DFT results

Compound & Case & Method & Remark & Initial-state O 1s binding-energy shift (relative to its element's mean in the defect-free film) [eV] & Initial-state O 1s binding-energy shift (relative to the same atom without the defect) [eV] \\
\hline
amorphous In-Ga-Zn oxide (In:Ga:Zn = 1:2:1) & O atom (bonded to 2 In and 2 Ga; 2.73 Å from the defect) at an O vacancy with two H 2.2 and 4.7 Å away (charge +2; as one H on metal and a hydroxyl; the missing O was bonded to 2 In, 1 Ga and 1 Zn; the metals nearest to the vacant site are Zn at 2.0 Å, Ga at 2.1 Å, In at 2.5 Å, In at 2.9 Å and Ga at 3.2 Å) & r2SCAN meta-GGA & not checked against measurements; a learned potential made the glass; without the cell's charged background, about 0.2 eV higher per unit of positive charge; with the core hole its sign may differ & -0.03 & 0.06 \\
amorphous InGaZnO_x (In/Ga/Zn molar ratio 3/1/1) & O atom (bonded to 1 In, 1 Ga and 2 Zn; 3.56 Å from the defect) at an O vacancy (charge +2; the missing O was bonded to 2 In and 2 Zn; nearest metals In at 2.0 Å, In at 2.2 Å, Zn at 2.6 Å, Zn at 2.9 Å and Zn at 3.1 Å) & r2SCAN meta-GGA & not checked against measurements; a learned potential made the glass; includes a lasting rearrangement of the glass; without the cell's charged background, about 0.2 eV higher per unit of positive charge; with the core hole its sign may differ & -0.15 & 0.01 \\
In-Zn-O in the amorphous phase (In:Zn at. ratio 2:1) & O atom (bonded to 2 In and 2 Zn; 3.09 Å from the defect) at an O vacancy with one H 3.7 Å away (charge -1; as H on metal; the missing O was bonded to 1 In and 2 Zn; the metals nearest to the vacant site are Zn at 1.7 Å, In at 1.8 Å, Zn at 1.8 Å, Zn at 3.0 Å and In at 3.4 Å) & r2SCAN meta-GGA & not checked against measurements; a learned potential made the glass; it may ionize in a larger cell; metals trap two of the electrons, and in HSE06 such forms are almost never as stable as charge +1; without the cell's charged background, about 0.2 eV higher per unit of positive charge; with the core hole its sign may differ & -0.01 & 0.04 \\
In-Ga-O in the amorphous phase (In:Ga at. ratio 3:1) & O atom (bonded to 2 In and 1 Ga; 3.62 Å from the defect) at an O vacancy holding two H (charge +2; as one H on metal and a hydroxyl; the missing O was bonded to 3 In and 1 Ga; nearest metals Ga at 2.0 Å, In at 2.1 Å, In at 2.2 Å, In at 2.4 Å and In at 3.6 Å) & r2SCAN meta-GGA & not checked against measurements; a learned potential made the glass; without the cell's charged background, about 0.2 eV higher per unit of positive charge; with the core hole its sign may differ & -0.10 & 0.01 \\
amorphous Ga-Zn oxide (Ga:Zn = 1:1) & O atom (bonded to 2 Ga and 1 Zn; 2.65 Å from the defect) at an O vacancy holding one H (charge -1; as H on metal; the missing O was bonded to 2 Ga and 2 Zn; nearest metals Ga at 1.7 Å, Zn at 2.1 Å, Ga at 2.3 Å, Zn at 2.4 Å and Zn at 2.8 Å) & r2SCAN meta-GGA & not checked against measurements; a learned potential made the glass; it may ionize in a larger cell; metals trap two of the electrons; without the cell's charged background, about 0.2 eV higher per unit of positive charge; with the core hole its sign may differ & -0.12 & 0.09 \\
In-Zn-O in the amorphous phase (In:Zn at. ratio 1:3) & O atom (bonded to 1 In and 3 Zn; 3.62 Å from the defect) at an O vacancy holding one H (charge -1; as H on metal; the missing O was bonded to 3 In and 1 Zn; nearest metals Zn at 1.8 Å, In at 1.9 Å, Zn at 2.0 Å, In at 2.8 Å and In at 3.7 Å) & r2SCAN meta-GGA & not checked against measurements; a learned potential made the glass; it may ionize in a larger cell; metals trap two of the electrons, and in HSE06 such forms are almost never as stable as charge +1; includes a lasting rearrangement of the glass; without the cell's charged background, about 0.2 eV higher per unit of positive charge; with the core hole its sign may differ & -0.08 & -0.05 \\
amorphous InGaZnO_x (In/Ga/Zn molar ratio 1/3/2) & O atom (bonded to 2 In, 1 Ga and 1 Zn; to 2 In and 1 Ga without the defect; 3.07 Å from the defect) at an O vacancy (charge 0; the missing O was bonded to 1 In, 1 Ga and 2 Zn; nearest metals In at 1.5 Å, Zn at 1.8 Å, Ga at 2.0 Å, Zn at 2.5 Å and Ga at 3.6 Å) & r2SCAN meta-GGA & not checked against measurements; a learned potential made the glass; with the core hole its sign may differ & -0.30 & 0.06 \\
Ga-Zn-O in the amorphous phase (Ga:Zn at. ratio 1:2) & O atom (bonded to 1 Ga and 2 Zn; 2.88 Å from the defect) at an O vacancy (charge 0; the missing O was bonded to 1 Ga and 3 Zn; nearest metals Zn at 1.4 Å, Ga at 1.7 Å, Zn at 2.5 Å, Zn at 2.7 Å and Zn at 2.8 Å) & r2SCAN meta-GGA & not checked against measurements; a learned potential made the glass; with the core hole its sign may differ & 0.01 & 0.42 \\